crystal, system, functional, remark, 0 K thermochemical threshold energy [eV]
gas-phase dissociative electron attachment e⁻ + ZnEt(CF3) → Zn(CF3) + C2H5⁻, -, B2GP-PLYP-D3(BJ)//ωB97X-D3(BJ), not checked against measurements, 3.19
gas-phase DEA reaction RuClBr2 + e⁻ → RuClBr⁻ + Br, -, B2GP-PLYP-D3(BJ)//ωB97X-D3(BJ), not checked against measurements, -0.69
gas-phase dissociative ionization e⁻ + Zr(OEt) → Zr⁺ + OEt + 2 e⁻, -, ωB97M-V//ωB97X-D3(BJ), not checked against measurements; an atom's spin-orbit lowering may be too small; a structure keeps a stray imaginary mode, 11.27
ion-pair production in the gas phase (e + In(CF3)3 → In(CF3)2⁺ + CF3⁻ + e), -, PBE0-D3(BJ)//ωB97X-D3(BJ), not checked against measurements, 8.31
gas-phase dissociative ionization e⁻ + MoO2(NEtMe) → MoO2⁺ + NEtMe + 2 e⁻, -, B2GP-PLYP-D3(BJ)//ωB97X-D3(BJ), not checked against measurements; spin-contaminated, 12.62
gas-phase dissociative ionization e⁻ + Mo(O)EtCl → MoOCl + C2H5⁺ + 2 e⁻, -, B2GP-PLYP-D3(BJ)//ωB97X-D3(BJ), not checked against measurements; a ground state's spin is unsure, 10.82
gas-phase dissociative electron attachment e⁻ + TaCl5(NMe3) → TaCl4(NMe3)⁻ + Cl, -, B2GP-PLYP-D3(BJ)//ωB97X-D3(BJ), not checked against measurements, 2.20
gas-phase dissociative electron attachment e⁻ + TaCl4(SMe) → TaCl3(SMe)⁻ + Cl, -, ωB97M-V//ωB97X-D3(BJ), not checked against measurements, 1.92
gas-phase dissociative electron attachment e⁻ + Mo(dmae)2 → Mo(dmae) + dmae⁻, dmae: 2-dimethylaminoethoxo, B2GP-PLYP-D3(BJ)//ωB97X-D3(BJ), not checked against measurements; a ground state's spin is unsure, 3.58
electron-impact cracking of GeH3Br gas to GeH3⁺ + Br + 2e⁻, -, ωB97M-V//ωB97X-D3(BJ), not checked against measurements, 11.32
reaction Lu(OH)3(g) + e⁻ → Lu(OH)2⁻(g) + OH(g), -, PBE0-D3(BJ)//ωB97X-D3(BJ), not checked against measurements, 4.11
electron-impact cracking of TaH3 gas to TaH2⁺ + H + 2e⁻, -, r2SCAN-D4//ωB97X-D3(BJ), not checked against measurements, 10.60